Calculated properties

Crystal	Symmetry	System	Method	Remark	Result
ordered SnS₀.₅Se₁.₅	#11	sheet, 3-layer slab	rev-vdW-DF2	-	mh* (harmonic average over directions) 0.391 m₀
CoCuInSb	#31	arsenic atom occupying an antimony lattice site (As(Sb)), with 12.5% arsenic	PBE	-	electronic density of states near the Fermi level (within about 0.4 eV) 0.619 states/eV per atom
SnGeSi₂O₈	#1	-	SevenNet-0 (machine-learned potential)	-	G_VRH 21.44 GPa; E_VRH 38.94 GPa; highest zone-center phonon frequency of the computed cell 1126 1/cm; Voigt-Reuss-Hill Poisson ratio ν_VRH -0.092; longitudinal sound velocity vl (polycrystalline) 3.546 km/s; transverse elastic wave velocity in the polycrystal 2.611 km/s
PtSSe	P3m1	N substituting for S (site 4 of 4), 25% N	vdW-DF-cx	-	electronic density of states near the Fermi level (within about 0.4 eV) 0.267 states/eV per atom
In₂CO	#187	-	PBEsol	-	electronic density of states near the Fermi level (within about 0.2 eV) 0.127 states/eV per atom
perovskite cesium cadmium fluoride	-	indium atom occupying a cadmium lattice site (In(Cd)), 1 in every 7 substituted	PBEsol	-	ΔE_sub 0.17 eV
rutile hafnium oxide(1 0 0) surface	-	12.1 Å thick	SCAN	doubtful: it includes the strain energy of another functional's geometry	surface energy σ 1.50 J/m²
Cu5Ag3	I4/mmm	-	r²SCAN	-	compression modulus 134 GPa